Q: What does GGA-PBE give for hexagonal Fe3GeOS4 (P-6m2) (+2.4% (0001) biaxial strain, out-of-plane dimension fixed)?
A: The total magnetic moment per atom is 1.3 μB per atom.

Task: estimate the GGA-PBEsol result for trigonal Pb3Se2Te (P-3m1) (biaxial ε_∥ = +0.75%, (0001) plane).
Answer: unit-cell edge length a 4.423 Å, unit-cell parameter c 10.67 Å, theoretical density 8.330 g/cm3, average nearest-neighbor distance ⟨d_NN⟩ 3.090 Å, shortest center-to-vertex distance in the Se coordination polyhedron 3.066 Å and longest Se–neighbour distance in the first coordination sphere 3.071 Å

Q: What does GGA-PBE give for InAlP2 (P3m1)?
A: The static dielectric constant ε_0 is 12.

Task: estimate the DFT-LDA result for cubic O7SeZn4 (F-43m).
Answer: ΔH_f -1.3 eV atom⁻¹

Task: estimate the Stillinger-Weber (force field) result for monoclinic ordered Zn0.25Cd0.75S (Pm) (42% unlike-species pairs, P1 ordering).
Answer: atomic volume 23 Å^3/atom

Task: estimate the GGA-PBE result for orthorhombic FeMnNi2 (Pmmm) (biaxial ε_∥ = -1%, (100) plane).
Answer: total magnetic moment per atom 1.9 μB per atom

Q: What does SCAN give for monoclinic C5Ge2Pb3Si4 (Cm) (cell parameters taken from Sn3Si4C5Ge2)?
A: The N(E) within ~0.4 eV of E_F is 0.228 states/eV per atom.

Task: estimate the PET-OMat-S (machine-learned potential) result for Mg3CdN2I2 (Cmm2) (+2.4% uniaxial strain along [010]).
Answer: total energy per atom referenced to zero strain 3.951 meV atom⁻¹ and stress along the uniaxial loading direction (positive for tension) 2.280 GPa

Task: estimate the GGA-PBE result for orthorhombic AlB4Nb (Pmmm).
Answer: N(E) within ~0.2 eV of E_F 0.224 states/eV per atom

Q: What does DFT-LDA give for orthorhombic O8SiTiZr2 (Pmm2)?
A: The atomic volume is 10 Å^3/atom.

Task: estimate the DFT-LDA result for 2H-CuInO2 (P63/mmc) (remark: doubtful: it includes the strain energy of another functional's geometry).
Answer: ΔH_f -1.4 eV atom⁻¹

Task: estimate the GGA-PBEsol result for antifluorite Mg2Pb (under uniaxial strain of +2% in the [110] direction, other dimensions fixed) (remark: without LO-TO splitting).
Answer: top zone-centre optical mode 203 cm⁻¹

Q: What does PET-OMat-S (machine-learned potential) give for wurtzite BeTe (biaxial ε_∥ = -2.25%, (0001) plane)?
A: The total energy per atom referenced to zero strain is 10.48 meV atom⁻¹ and the ⟨σ_∥⟩ (tension positive) is -3.436 GPa.

Q: What does HSE06@PBE give for rhombohedral BeCd3S3Se (R3m) (+4.5% [1-100]/[11-20] shear strain)?
A: The calculated smallest valence-to-conduction band gap at the same k-point is 2.315 eV.

Q: What does DFT-LDA give for LaTe3 (Cmcm) (+2% uniaxial strain along [010], other dimensions held)?
A: The N(E) within ~0.2 eV of E_F is 0.260 states/eV per atom, the total energy per atom referenced to zero strain is 1.771 meV atom⁻¹ and the stress along the uniaxial loading direction (positive for tension) is 0.861 GPa.

Q: What does GGA-PBE give for AuB3P3 (Pm) (remark: doubtful)?
A: The Au-site bond length averaged over the 4 nearest neighbours is 2.261 Å.